First-principles data

According to scalar-relativistic r2SCAN, an isolated neutral Sc–Fe atom pair (lowest electronic state found, relative to the separate atoms) (remark: not checked against measurements) has an interatomic potential at 0.5 Å of 1022.3 eV, an interatomic potential at 0.6 Å of 529.1 eV, an interatomic potential at 0.7 Å of 280.8 eV, an interatomic potential at 0.8 Å of 155.7 eV, an interatomic potential at 0.9 Å of 89.20 eV and an interatomic potential at 1 Å of 51.45 eV. At the B2GP-PLYP-D3(BJ)//ωB97X-D3(BJ) level, gaseous GaCpMe (name: (cyclopentadienyl)(methyl)gallium) (remark: not checked against measurements) shows a vertical ionisation energy (VIE) of 6.77 eV, an adiabatic ionisation energy of 5.34 eV, an EA_v of 0.80 eV, an adiabatic EA (anion rearranges during geometry optimization) of 1.65 eV and an anion vertical detachment energy (after anion rearrangement) of 2.31 eV. At the r2SCAN+rVV10 level, the reaction O-H* + GaEt3 → O-GaEt2* + C2H6 (first ligand exchange) on wurtzite ZnO(0001) with a bridging hydroxyl coverage of 5.6 OH/nm² (1.08 nm² cell) (remark: the polar slab has an unscreened field) shows a zero-point correction to the activation barrier (from an intermediate) of -0.13 eV, a ZPE correction to the apparent activation barrier, measured from the separated reactants of 0.04 eV, a ΔE_ZPE of adsorption, prior to reaction of 0.06 eV and a ZPE correction to the reaction energy, separated reactants → separated products of 0.07 eV. According to DD-r2SCAN, Fe incorporated on the Ti sublattice in anatase TiO2 (I41/amd) (in its lowest form at each charge) (remark: the supercell may bias an open shell's anisotropy; not checked against measurements) has a slope of defect formation energy vs. (001) biaxial tensile strain, charge state -2, Fermi level at VBM of -183 meV/% and a first derivative of the defect formation energy with respect to tensile strain, [100] uniaxial stress, q = -2, Fermi level pinned at the top of the valence band of -73 meV/%. At the harmonic transition-state theory on optB88-vdW//rev-vdW-DF2 level, the reaction CH3CCHC(CH3)O* → CH3CCHCCH3* + O* on Al-terminated θ-CuAl2(001) (remark: the same calculation in rev-vdW-DF2 missed its lab check on barriers) shows a log10 of the forward rate coefficient in s⁻¹ at 200 °C of 11.7, a log10 of the forward rate coefficient in s⁻¹ at 300 °C of 12.0, a log10 of the forward rate coefficient in s⁻¹ at 400 °C of 12.2 and a lg(k_rev/s⁻¹) at 300 °C, site-normalised, unit coverages of -1.1. At the rev-vdW-DF2 level, *SiHCl3 → *SiHCl2 + *Cl on TaSi2(10-12) (Si-terminated) (remark: a lower path, on which other bonds change too, may exist) shows a d(Si–Cl) at the transition state for the bond being cleaved of 2.25 Å, an absolute value of the transition-state imaginary frequency, frozen slab of 39 cm^-1, a q_Bader(ads) at the TS of -0.31 e and a zero-point vibrational energy correction to the forward reaction barrier of -0.04 eV. At the optB88-vdW//rev-vdW-DF2 level, adsorbed CH3CH2NHCH3 on Ir(111) (remark: the same calculation in rev-vdW-DF2 missed its lab check) shows a surface binding energy of the adsorbate, Eb (negative if bound) of -1.61 eV and a reaction energy to form it from the gases CH4, NH3 and H2 of 0.82 eV. At the r2SCAN+rVV10 level, an O atom (bonded to C and Si, and to Ru of the surface) of intact adsorbed SiMe3(OEt) on bare Ru(0001) (coverage 0.99 per nm²) (remark: at best metastable, as a reacted form is lower) shows a bonded O–C distance of 1.44 Å, a bonded O–Si distance of 1.69 Å, an interatomic distance of the O-Ru bond (adsorbate to substrate) of 2.36 Å and a height above the topmost non-hydrogen atom of the adsorbate-free surface of 2.4 Å. According to HSE06-D3(BJ)//r2SCAN+rVV10, the ligand transfer F* + TiCl4 → Cl* + TiFCl3, which hands Cl to a top Hf atom (originally bonded to 6 F) on HfF4 surface with (100) orientation (1.52 nm² cell) (remark: not checked against measurements) has an E_ads before reaction (negative = bound) of -0.97 eV, a ΔEr from isolated reactants to desorbed products of 0.01 eV, an energy of reaction from the isolated reactants to the adsorbed products, without desorption of -0.62 eV and a desorption energy (E_des) of the gas-phase product of 0.63 eV. According to DFT-PBEsol, the Cd atom at the [1-100]-axis symmetric tilt grain boundary on the (11-21) plane of hcp Ti (one solute atom per 0.74 nm²) (remark: only its sign in r2SCAN was checked against measurements; the host has moments that may be an artifact) has a Rice-Wang change in work of separation per solute atom, solute at its most stable site on either fracture surface (negative if embrittling) of -0.89 eV. At the transition-state theory on optB88-vdW//r2SCAN+rVV10 level, the reaction Mo(PhEt)2 → Mo(PhEt)* + PhEt (Mo(PhEt)2 = bis(ethylbenzene)molybdenum) at a full inhibitor layer of acetylacetone (enol) (bound by Hacac + NH2* → C5H7O2* + NH3; 3.4 per nm²), less one molecule per cell, on non-crystalline Si3N4 with 4.3 surface NH2 and 4.3 surface NH per square nanometer (1.16 nm² cell, gas at 10 Pa) (remark: not checked against measurements; crowded by its periodic images; from a constrained structure, not a true saddle; its edge-sharing tetrahedra may be unusually reactive; one patch of a glass that a learned potential made; the slab has a lower form; the true top may be higher; with estimated vibrations) shows a log10 of the net turnover frequency in s⁻¹ at 150 °C, neglecting competing reactions of -30.0, a log10 of the net turnover frequency in s⁻¹ at 250 °C, neglecting competing reactions of -24.9 and a log10 of the net turnover frequency in s⁻¹ at 350 °C, neglecting competing reactions of -21.4. According to DFT-r2SCAN, an extra Ag atom in amorphous WN (relaxed from the largest voids, mean over sites) (remark: this method missed its lab check; a learned potential made the glass; the glass settled further at some sites; a lower path may be missing; other atoms move most in some hops; single hops understate the barrier to diffusion) has an activation energy of the lowest-barrier elementary jump of 1.72 eV and a solution energy at the transition state of the lowest-barrier hop (bulk Ag reference) of 3.60 eV. According to DFT-PBEsol, polar orthorhombic (Pca21) ZrO2 ((111) film at +2% biaxial strain) (remark: not checked against measurements) has a cell parameter a of 5.305 Å, a lattice parameter b of 5.090 Å and a unit-cell parameter c of 5.101 Å. According to PBEsol at r2SCAN's lattice, the C interstitial in sapphire (Al2O3) (charge 0, C1 symmetry) has a d(C–O) at the defect of 1.316 Å. At the RPBE//r2SCAN+rVV10 level, the reaction AsH3(g) → AsH2* + H* (dissociative adsorption) at two bonded surface atoms (bare Ge and bare Ge) on otherwise H-covered Si(110) (1.25 nm² cell) (remark: not checked against measurements) shows an E_ads before reaction (negative = bound) of -0.02 eV and an energy of the product relative to the separated reactants of -1.07 eV. According to LDA on r2SCAN+rVV10 geometries, co-substituted Sc_Al–O_N pair at the 180° (10-10) DW in wurtzite-phase AlN (the zigzag inversion boundary IDB*, charge +1, defect at (0.333, 0.667, 0) and (0.333, 0.667, 0.5) of the non-polar parent's cell, one defect per 93 Å² of wall) (remark: not checked against measurements; uncorrected for its images' field, which can attract the wall) has a defect binding energy at the domain wall, where positive values favour binding of 0.143 eV and an absolute value of the defect energy difference between the two domains of 0.268 eV. At the ωB97X-D3(BJ) level, the gas-phase silylation VOCl3 + Si2H6 → VO(SiH3)Cl2 + SiH3Cl (remark: a species has a lower, rearranged form) shows a r_V–Si (new bond in product 1) of 2.45 Å, a Mayer bond order (MBO) of the newly formed V–Si bond in the first product of 0.90 and a Hirshfeld charge of V in the first product of 0.38 e. At the scalar-relativistic r2SCAN level, an isolated neutral Tc–Lu atom pair (lowest electronic state found, spin-unrestricted) (remark: spin-contaminated, so the true ground state's may differ) shows a net number of unpaired electrons at 0.4 Å of 0.00. According to harmonic transition-state theory on optB88-vdW//rev-vdW-DF2, the elementary step Ti(CH3CH(CH3)O)(NH3)* → Ti(NH3)* + CH3CH(CH3)O* over N–Ti-terminated TiN(100) (remark: the same calculation in rev-vdW-DF2 missed its lab check on barriers; a lower minimum than the products' lies just after the saddle) has a lg(k_rev/s⁻¹) at 300 °C, site-normalised, unit coverages of 13.1. According to DFT-HSE06, an N vacancy near the interface of pseudomorphic Al0.25Ga0.75N on GaN(0001) (0.9 Å into the GaN from interface 2, the N face, (000-1), of GaN against Al0.25Ga0.75N, at a site bonded to 1 Al + 3 Ga) (remark: one site in one model) has a total spin magnetization in charge state +2 of 1 μ_B, a minimum Ga–Ga distance across the vacancy (q = +2) of 3.50 Å and a peak single-atom spin from Hirshfeld population analysis, on Ga, in the +2 charge state of 0.16 μ_B. According to DFT-r2SCAN, a near-interface Si dangling bond backed by three Si, HfO2 on Si(001) (0.6 Å into the Si from interface 1, the upper (001) face of Si against HfO2, total charge 0, reaction: Si-H → H in one of that atom's back bonds) (remark: one path at one site in one model; only H's modes are counted; the same calculation in HSE06 missed its lab check) has a zero-point energy correction to the forward activation energy, with hydrogen of -0.052 eV, a ZPE correction to the forward barrier (D) of -0.037 eV, a ZPVE correction to the reverse reaction barrier with H of -0.018 eV, a zero-point shift of the backward barrier, ²H of -0.013 eV, a ZPE correction to ΔE_rxn with ordinary hydrogen (protium) of -0.034 eV and a reaction-energy shift from zero-point motion for ²H of -0.024 eV. According to HSE06 on r2SCAN+rVV10 geometries, an unsupported 8-cation-layer (110) slab cleaved from ferroelectric o-Hf0.5Zr0.5O2 (Pca21) (polar axis c, Hf and Zr in alternate planes, at +1.5% biaxial strain, bare) (remark: not checked against measurements; the k-mesh can miss a band edge) has an ionisation energy (mean of both faces) of 6.66 eV, an Eea averaged over the two sides of 1.48 eV and a computed energy band gap (counting any surface states) of 5.18 eV. According to DFT-PBEsol, rutile-structured TiO2 with Ti-site Zr substitution (1 in 8 f.u.) ((110) film clamped to the lattice of IrO2, space group Cm) (remark: not checked against measurements; for one orientation of the dopants; its symmetry isn't settled; a negative frequency is imaginary) has a lowest non-acoustic phonon frequency at the gamma point (24-atom cell, LO-TO splitting omitted) of -9 cm^-1 and a frequency of the highest zone-center optical mode (24 atoms per cell, no LO/TO splitting) of 856 cm^-1. According to DFT-PBEsol, the band of the Si-O stretch of OH bonded to Si (mixed with the motion of the slab's own bonds; bend of OH bonded to Si; one mode per cell) at the reacting site before the step O-HfCl3* + NH3 → O-HfCl2(NH2)* + HCl (earlier: HfCl4 binds at O-H and loses Cl as HCl) on SiO2(101) (α-cristobalite, 4.9 single silanols/nm²) (1.6 nm² cell) (remark: not checked against measurements) has an infrared band strength per cell for out-of-plane polarisation of 2.7 km/mol. According to ωB97M-V/SMD//B3LYP-D4, the aqueous Si(CH3)2(NH2)-NHSiH3 + HF reaction (Si–N cleavage, SiCN cluster model) (3 further explicit waters, etchant at 1 mol/L, an alternative to the lowest path found, associative path) (remark: this method missed its lab check; ωB97M-V's Si-N barriers are far below those from measured etch rates) has a Gibbs free energy of activation ΔG‡ at 25 °C for the greatest climb from the reactants or any previously reached minimum of 70.6 kJ mol⁻¹. According to transition-state theory on r2SCAN+rVV10, tetrakis(dimethylamido)hafnium adsorbed on a full inhibitor layer of aniline (bound by aniline + OH* → C6H6N* + H2O; 4.2 per nm²), less one molecule per cell, on Cu2O(100) with 5.6 bridging OH/nm² (model of native copper oxide) (1.43 nm² cell, gas at 10 Pa) (remark: not checked against measurements; with estimated vibrations) has a log10(equilibrium coverage) of the molecularly adsorbed species at 250 °C, as a fraction of sites and with reactions neglected of -7.2. At the harmonic transition-state theory on rev-vdW-DF2 level, *AlClF2 → *AlClF + *F on the Al/Rh-terminated RhAl(110) facet (remark: this method missed its lab check on barriers) shows a log10 of the forward rate coefficient in s⁻¹ at 200 °C of 6.4, a log10 of the forward rate coefficient in s⁻¹ at 300 °C of 7.6, a log10 of the forward rate coefficient in s⁻¹ at 400 °C of 8.4, a lg(k_rev/s⁻¹) at 300 °C, site-normalised, unit coverages of 11.3 and a log10 γ at 300 °C, γ = reaction probability per gas-surface collision of 0.0. At the RPBE//rev-vdW-DF2 level, the reaction 3 NbSi2(s) + NbH3Cp2(g) → 4 NbC(s) + 6 SiC(s) + 13/2 H2(g) (remark: this method missed its lab check, putting depositions too far uphill) shows a ΔE_elec of reaction of -0.96 eV, a ΔG at 200 °C with each gas at 1 bar of -4.95 eV, a ΔG at 300 °C with each gas at 1 bar of -5.52 eV and a ΔG at 400 °C with each gas at 1 bar of -6.11 eV. According to DFT-PBEsol, monoclinic (P21/c) Hf0.5Zr0.5O2 with Sc on 6.25% of cation sites and F on 3.12% of anion sites (stress-free, one quasi-random Hf15Zr15Sc2O62F2 cell) (remark: not checked against measurements) has a computed energy band gap (counting any defect levels) of 3.77 eV. At the transition-state theory on optB88-vdW//r2SCAN+rVV10 level, the reaction Hf(OtBu)4 → C16H35HfO4* + H* (by C-H scission; Hf(OtBu)4 = tetrakis(tert-butoxo)hafnium) at a full inhibitor layer of pyridine (bound by pyridine → C5H4N* + ½ H2; 4.7 per nm²), less one molecule per cell, on bare Cu(111) (1.48 nm² cell, gas at 10 Pa) (remark: not checked against measurements; with estimated vibrations) shows an Arrhenius activation energy Ea with the adsorbed state as initial state, T = 250 °C of 1.71 eV, a log10(k/s⁻¹) from the adsorbed state at 250 °C of -4.9, a log10 of the backward rate constant (s⁻¹) at 250 °C of 9.4 and a log10 γ (γ = reaction probability per collision) at 250 °C of -14.7. According to transition-state theory on HSE06-D3(BJ)//r2SCAN+rVV10, the etch step Cl2(g) → Cl (on 1 O and 1 Ti) + Cl (on 1 Ti) (Cl2 breaking its Cl-Cl bond) on clean TiO2-terminated (001) surface of tetragonal SrTiO3 (1.21 nm² cell) (remark: not checked against measurements; a lower path may exist) has a log10 of the rate per vacant site in s⁻¹ for barrier crossing from the gas phase, 1 Torr and 25 °C of 4.7, a log10 of the rate per vacant site in s⁻¹ for barrier crossing from the gas phase, 1 Torr and 250 °C of 3.4, a log10 of the rate per vacant site in s⁻¹ for barrier crossing from the gas phase, 1 Torr and 600 °C of 2.9, a log10 of the surface reaction rate constant in s⁻¹ at 25 °C, from the adsorbed state of 5.7, a log10 of the surface reaction rate constant in s⁻¹ at 250 °C, from the adsorbed state of 8.4 and a log10 of the surface reaction rate constant in s⁻¹ at 600 °C, from the adsorbed state of 9.9. At the DFT (LDA) level, Pca2₁ Hf0.5Zr0.5O2 with 18.8% Ti on the cation sites (stress-free, one quasi-random Hf13Zr13Ti6O64 cell, uniform polarization reversal with oxygen crossing the cation planes, through Pbcm) (remark: not checked against measurements) shows a switching barrier Eb of 100.8 meV per formula unit, a total energy change on polarization reversal with the dopant configuration frozen of -1.4 meV per formula unit and a Ps along c (ΔP/2) of 67.6 μC/cm2.